Calculated properties

* Mg_4 on α-cristobalite SiO₂(101) with 4.9 F/nm², adsorption only, no surface reaction: rev-vdW-DF2 (remark: the same calculation in r2SCAN+rVV10 missed its lab check; the flat form may be barely stable, or a saddle; the flat form isn't level) heaped or upright form energy, taken relative to the flat-lying form -0.50 eV
* In_5 on clean RuO₂(110), adsorption only, no surface reaction: DFT-PBEsol (remark: the same calculation in r2SCAN+rVV10 missed its lab check; the slab's magnetism may be an artefact) heaped or upright form energy, taken relative to the flat-lying form 0.59 eV
* Mg_2 on clean W-terminated WC(0001), adsorption only, no surface reaction: r2SCAN+rVV10 (remark: this method missed its lab check; the heaped form may be barely stable, or a saddle) heaped or upright form energy, taken relative to the flat-lying form 1.54 eV
* a 5-atom Nb cluster on bare β-Si3N4(0001), unreacted with the surface: r2SCAN+rVV10 (remark: this method missed its lab check; an atom lies within the surface; the surface is metastable, as it has a lower form; the flat form isn't level) heaped or upright form energy, taken relative to the flat-lying form 0.54 eV